Crystal & Case & Functional & Remark & Result \\
\hline
a shorted capacitor of polar (Pca21) Hf0.5Zr0.5O2 (001) between W(110) electrodes & 8 cation planes thick, ordered alloy, bcc W strained to fit the film, abrupt single-domain model, polarization counted from cubic fluorite, with 1/6 O removed for each outermost cation at its top interface, at the top electrode & TASK on r2SCAN+rVV10 geometries & the same calculation in r2SCAN+rVV10 missed its lab check; includes any change in the interface's bonding & Φ$_n$(P away from electrode) − Φ$_n$(P toward electrode) -0.42 eV \\
a shorted capacitor of polar (Pca21) Hf0.5Zr0.5O2 (001) between RuAl(110) electrodes & 8 cation planes thick, ordered alloy, CsCl-type RuAl strained to fit the film, abrupt single-domain model, polarization counted from cubic fluorite, with 1/2 N added for each outermost cation at its top interface, at the bottom electrode & r2SCAN+rVV10 & this method missed its lab check; includes any change in the interface's bonding & Φ$_n$(P away from electrode) − Φ$_n$(P toward electrode) -0.07 eV; λ$_{eff}$ -0.006 Å \\
MFM capacitor at V = 0 (film: Pca21 Hf$_{0.5}$Zr$_{0.5}$O$_2$ (001), both electrodes: TiN (111) with Ti termination) & 8 cation planes thick, ordered alloy, rock-salt TiN strained to fit the film, abrupt single-domain model, polarization counted from cubic fluorite, with Pt in place of the metal of the electrode's first plane at its top interface, at the top electrode & TASK on r2SCAN+rVV10 geometries & the same calculation in r2SCAN+rVV10 missed its lab check; an electrode reconstructed; includes any change in the interface's bonding & Φ$_n$(P away from electrode) − Φ$_n$(P toward electrode) -0.28 eV \\
MFM capacitor at V = 0 (film: Pca21 Hf$_{0.5}$Zr$_{0.5}$O$_2$ (001), both electrodes: MoN (0001) with N termination) & idealized single-domain stack with sharp interfaces, ordered alloy film of 8 cation planes, its in-plane lattice imposed on MoN (NiAs prototype), polarization taken as the change from cubic fluorite & LDA on r2SCAN+rVV10 geometries & the same calculation in r2SCAN+rVV10 missed its lab check; the electrode is strained by up to 8.1%; an electrode reconstructed; includes any change in the interface's bonding & Φ$_n$(P away from electrode) − Φ$_n$(P toward electrode) -0.66 eV \\
shorted capacitor of wurtzite Al0.67Sc0.33N (0001) on Pt(111) and under Hf-ended HfN(111) & 8 cation planes thick, ordered alloy with zigzag chains of the rarer cation, fcc Pt and rock-salt HfN strained to fit the film, abrupt single-domain model, at the top electrode & r2SCAN+rVV10 & this method missed its lab check; includes any change in the interface's bonding & Φ$_n$(P away from electrode) − Φ$_n$(P toward electrode) 0.57 eV; λ$_{eff}$ 0.024 Å \\
short-circuited Ru(0001)/Hf$_{0.5}$Zr$_{0.5}$O$_2$(111)/Ru(0001) capacitor with a polar Pca2_1 film & 6 cation planes thick, ordered alloy, hcp Ru strained to fit the film, abrupt single-domain model, polarization counted from cubic fluorite, with Nb in place of the metal of the electrode's first plane at its top interface, at the top electrode & PBEsol on r2SCAN+rVV10 geometries & the same calculation in r2SCAN+rVV10 missed its lab check; includes any change in the interface's bonding & Φ$_n$(P away from electrode) − Φ$_n$(P toward electrode) -0.23 eV \\
polar o-phase (Pca21) Hf$_{0.5}$Zr$_{0.5}$O$_2$ (111) layer between two grounded Ir (111) contacts & 6 cation planes thick, ordered alloy, fcc Ir strained to fit the film, abrupt single-domain model, polarization counted from cubic fluorite, with 1 O removed for each outermost cation at its top interface, at the top electrode & LDA on r2SCAN+rVV10 geometries & the same calculation in r2SCAN+rVV10 missed its lab check; includes any change in the interface's bonding & Φ$_n$(P away from electrode) − Φ$_n$(P toward electrode) 0.25 eV \\
MFM capacitor at V = 0 (film: Pca21 ZrO$_2$ (001), both electrodes: VN (111) with N termination) & 8 cation monolayers, rocksalt VN epitaxially strained to the ferroelectric, atomically sharp interfaces, monodomain, P referenced to the Fm-3m fluorite phase & PBEsol with a finer k-mesh on r2SCAN+rVV10 geometries & the same calculation in r2SCAN+rVV10 missed its lab check; the electrode is strained by up to 5.0%; an electrode reconstructed; includes any change in the interface's bonding & Φ$_n$(P away from electrode) − Φ$_n$(P toward electrode) -0.84 eV \\
a shorted capacitor of wurtzite Al0.67Sc0.33N (0001) on Pt(111) and under Ti(0001) & 8 cation planes thick, ordered alloy with zigzag chains of the rarer cation, fcc Pt and hcp Ti strained to fit the film, single domain, at the bottom electrode & r2SCAN+rVV10 & this method missed its lab check; an electrode reconstructed; an interface reacted; includes any change in the interface's bonding & Φ$_n$(P away from electrode) − Φ$_n$(P toward electrode) -0.78 eV; λ$_{eff}$ -0.032 Å \\
short-circuited Mo(110)/Hf$_{0.5}$Zr$_{0.5}$O$_2$(001)/Mo(110) capacitor with a polar Pca2_1 film & 8 cation planes thick, ordered alloy, bcc Mo strained to fit the film, abrupt single-domain model, polarization counted from cubic fluorite, with 1/2 H added for each outermost cation at its top interface, at the top electrode & r2SCAN+rVV10 & this method missed its lab check; includes any change in the interface's bonding & Φ$_n$(P away from electrode) − Φ$_n$(P toward electrode) -0.43 eV; λ$_{eff}$ -0.034 Å \\
Al(111)/wz-Al$_{0.86}$Sc$_{0.14}$N(0001)/Al(111) heterostructure under short-circuit conditions & monodomain ferroelectric 8 cation layers thick, fcc Al strained to be commensurate with it, less abundant cation ordered into zigzag chains, sharp interfaces & r2SCAN+rVV10 & this method missed its lab check; an electrode reconstructed; includes any change in the interface's bonding & Φ$_n$(P away from electrode) − Φ$_n$(P toward electrode) -0.25 eV; λ$_{eff}$ -0.009 Å \\